First-principles data

Ni_4 on clean Ti-terminated TiN(111), unreacted with the surface; r2SCAN+rVV10 (remark: this method missed its lab check; the slab's magnetism may be an artefact); energy of the heaped or upright form less the flat-lying form: 1.82 eV
Au_2 cluster supported on a MoS<sub>2</sub> monolayer, unreacted with the surface; r2SCAN+rVV10 (remark: this method missed its lab check); energy of the heaped or upright form less the flat-lying form: -0.41 eV
Mo_6 on the (101) surface of α-cristobalite SiO<sub>2</sub> bearing 4.9 F atoms per nm², unreacted with the surface; DFT (PBEsol) (remark: the same calculation in r2SCAN+rVV10 missed its lab check; rests on an intact structure that is metastable against reacting with the surface; the flat form isn't level); energy of the heaped or upright form less the flat-lying form: -3.42 eV
Zn_2 cluster on the clean α-Al<sub>2</sub>O<sub>3</sub>(0001) surface, unreacted with the surface; r2SCAN+rVV10 (remark: this method missed its lab check; may include a change of the surface itself; a much lower form may have been missed); energy of the heaped or upright form less the flat-lying form: 1.61 eV